DFT results

With r2SCAN+D3(BJ), we obtain for a sheet of Sc2Sb2Se3Te3 (space group Cm) (2 layers) a mean distance to the nearest neighbour of 2.817 Å, a height between the outermost atoms of 16.93 Å and a mean spacing of the layers of 9.954 Å.
With r2SCAN, we obtain for the (100) surface plane of Ta4NbGe3 (space group I4/mcm) (slab thickness = 10.1 Å) a mean distance to the nearest neighbour of 2.627 Å, a distance between the film's outermost nuclei of 9.087 Å and a shortest distance between two atoms of 2.568 Å.
With r2SCAN, we obtain for the (001) surface of HfSeTe (space group F-43m) (10.9 Å film) a mean distance to the nearest neighbour of 2.679 Å, a distance between the film's outermost nuclei of 8.899 Å and a shortest distance between two atoms of 2.551 Å.
Calculations on the (100) surface plane of K2NaScF6 (space group I4/m) (slab thickness = 11.9 Å) with HSE06 yield a mean distance to the nearest neighbour of 2.132 Å, a distance between the film's outermost nuclei of 11.22 Å and a shortest distance between two atoms of 1.927 Å.
With PBEsol, we obtain for the (101) surface of LaGa6 (space group P4/nbm) (11.8 Å film) a mean distance to the nearest neighbour of 2.570 Å, a distance between the film's outermost nuclei of 11.55 Å and a shortest distance between two atoms of 2.414 Å.
With PBEsol, we obtain for a (110) film of LaIn (about 14 Å thick, with Ga for the outermost In) a mean distance to the nearest neighbour of 3.303 Å, a height between the outermost atoms of 11.07 Å and a distance from a replaced site to the nearest atom of the rest of the film of 3.220 Å.
With HSE06, we obtain for the (001) surface plane of monoclinic PbSeO4 (slab thickness = 7.0 Å) a mean distance to the nearest neighbour of 1.778 Å, a distance between the film's outermost nuclei of 6.672 Å and a shortest distance between two atoms of 1.615 Å.
With HSE06, we obtain for the (010) surface plane of ordered CsCuS0.5Se0.5 (space group Amm2) (slab thickness = 5.4 Å) a mean distance to the nearest neighbour of 2.584 Å, a distance between the film's outermost nuclei of 4.578 Å and a shortest distance between two atoms of 2.161 Å.
With HSE06, we obtain for the (010) surface plane of LuO2 (space group C2/m) (slab thickness = 5.3 Å) a mean distance to the nearest neighbour of 1.909 Å, a distance between the film's outermost nuclei of 3.586 Å and a shortest distance between two atoms of 1.434 Å.
With r2SCAN, we obtain for the (100) surface of LaCuAlSi2 (space group I-4m2) (4.1 Å film) a mean distance to the nearest neighbour of 2.549 Å, a distance between the film's outermost nuclei of 2.568 Å and a shortest distance between two atoms of 2.372 Å.
Calculations on the (100) surface plane of BeCdSe2 (space group Pmn21) (slab thickness = 11.7 Å) with HSE06 yield a mean distance to the nearest neighbour of 2.307 Å, a distance between the film's outermost nuclei of 10.55 Å and a shortest distance between two atoms of 2.157 Å.
With r2SCAN, we obtain for the (010) surface plane of Na2CuF4 (space group P21/c) (slab thickness = 4.6 Å) a mean distance to the nearest neighbour of 1.984 Å, a distance between the film's outermost nuclei of 2.802 Å and a shortest distance between two atoms of 1.884 Å.